Simulation summary

Crystal	System	Method	Remark	Result
tetragonal (P42/nmc) ZrO₂ doped with Ge on 3.12% of the cation sites, plus uncompensated vacancies on 1.56% of the O sites	fully relaxed, single Zr₃₁GeO₆₃ SQS	r²SCAN+rVV10	this method missed its lab check	mean static dielectric constant at fixed strain 44.6; smallest eigenvalue of the static εr tensor at zero strain change 19.5; intermediate principal static dielectric constant at constant strain 56.4; largest principal static relative permittivity ε^S 57.9
CFCO adsorbate on Rh(211)	-	rev-vdW-DF2	this method missed its lab check	E_f (vs. H₂O(g), CH₄(g), HF(g), H₂(g)) 2.70 eV
cleavage of H from the cyclic adsorbate cyclo[C(C(C)(CH₃))CHCHC(CH)CHCH]*, leaving cyclo[C(C(C)(CH₃))CHCHC(C)CHCH]* and H*, on Ru(101̄1)	-	rev-vdW-DF2	-	d(C–H) at the transition state for the bond being cleaved 1.58 Å; ν_imag of the transition state (magnitude, slab frozen) 835 cm^-1; net QTAIM charge on the adsorbate in the transition state -1.36 e; zero-point energy correction to the forward activation energy -0.18 eV
amorphous HfO2 with 6.7 F per nm²	reaction Hf* + 4 F* + 2 SiCl4(g) → Hf vacancy + HfF2Cl2(g) + 2 SiFCl3(g) at a top Hf atom (originally bonded to 5 F and 1 O), 1.19 nm² cell	RPBE//r²SCAN+rVV10	r2SCAN+rVV10 missed its lab check on which materials etch; one patch of a glass that a learned potential made; the surface is metastable, as it has a lower form	ΔE_overall per atom removed 1.03 eV